{"formula": "NH2- and NH-covered beta-phase Si3N4(0001) (6.0 and 6.0 per nm², respectively)", "case": "surface N atom (bonded to 2 Si, and to Hf of the adsorbate; 1.5 Å below the adsorbate-free surface's top heavy atom) beside the adsorbed product of the step N-H* + HfI4 → N-HfI3* + HI, adsorbate coverage of 0.67 per nm²", "xc": "r2SCAN ΔSCF on r2SCAN+rVV10 geometries", "remark": "its lab check passed, but had no case like this; the product may have lower forms", "N 1s core ionization energy (relative to the vacuum level of the surface with no adsorbate, calibrated using one experimental peak) [eV]": 399.91, "ΔBE(N 1s) vs. the substrate peak [eV]": -0.51, "initial-state term of ΔEB(N 1s) relative to the substrate line [eV]": -0.25, "final-state (screening) contribution to the N 1s binding energy shift from the substrate line [eV]": -0.26}
{"formula": "bare TiN(100) slab", "case": "reaction WF6 → WF5* + F* at a full inhibitor layer of aniline (bound by aniline → C6H6N* + ½ H2; 4.5 per nm²), 1.78 nm² periodic slab, gas held at 10 Pa", "xc": "transition-state theory on r2SCAN+rVV10", "remark": "not checked against measurements; from a constrained structure, not a true saddle; other bonds change too; the top may be a constrained point on the way into the layer; with estimated vibrations", "log10(r_net / s⁻¹) per site at 250 °C, competing reactions neglected": -7.9, "log10(r_net / s⁻¹) per site at 400 °C, competing reactions neglected": -6.1, "log10(r_net / s⁻¹) per site at 550 °C, competing reactions neglected": -4.8}